First-principles data

compound  space group  case  theory  remark  substitution energy [eV]
rhombohedral TaNb$_3$Fe$_8$  R3m  Mn on the Fe site (site 2 of 4), 1 in 32  r2SCAN meta-GGA  -  0.1
cubic Cu$_3$AsS$_4$  P$\bar{4}$3m  Ti on the Cu site, 1 in 12  HSE06 hybrid DFT  doubtful: it includes the strain energy of another functional's geometry  -2.0
orthorhombic CdHg$_3$ZnSe$_5$  Imm2  Bi on the Se site (site 4 of 5), 1 in 15  PET-MAD-S 1.6 (machine-learned potential)  -  1.9
hexagonal Sc$_3$Rh$_2$In$_3$  P$\bar{6}$2m  Ir on the Rh site, 1 in 6  HSE06 hybrid DFT  -  0.1
tetragonal Fe$_2$NiGa  I4/mmm  Si on the Ga site, 1 in 9  r2SCAN meta-GGA  doubtful: it includes the strain energy of another functional's geometry  -0.5
orthorhombic TaNb$_3$Mo$_4$  Pmmm  W on the Mo site (next to 4 Nb and 4 Ta), 1 in 16  r2SCAN meta-GGA  -  0.2
tetragonal Sc$_2$ZnGa  P4/mmm  In on the Ga site, 1 in 8  DFT (PBEsol)  -  0.5
B1 scandium monoselenide  -  Ge on the Sc site, 1 in 16  HSE06 hybrid DFT  doubtful: it includes the strain energy of another functional's geometry  3.6